{"formula": "LiZnBeAlS4", "sg": "I-4, #82", "xc": "r2SCAN meta-GGA", "energy of the next band above the CBM at the same k-point, relative to the CBM [eV]": 0.33, "smallest separation ΔE_min to the next band for near-edge hole states [eV]": 0.00, "minimum eigenvalue of the hole effective-mass tensor [m₀]": 1.04, "highest hole effective mass in any crystal direction [m₀]": 1.08, "energy separation between the VBM and the opposite-spin valence band edge [eV]": 0.00, "energy separation between the highest and second-highest valence bands at the VBM k-point [eV]": 0.07}